Q: What does r²SCAN give for rutile GeO2 (P42/mnm) with Sb on 4.17% of the Ge sites (1.5×10²¹ cm⁻³) (periodic array of neutral dopants, at the undoped r2SCAN lattice, no spin-orbit coupling) (remark: the same calculation in HSE06 missed its lab check)?
A: The electron conductivity effective mass is 0.481 mₑ and the unscreened plasma frequency is 2.07 eV.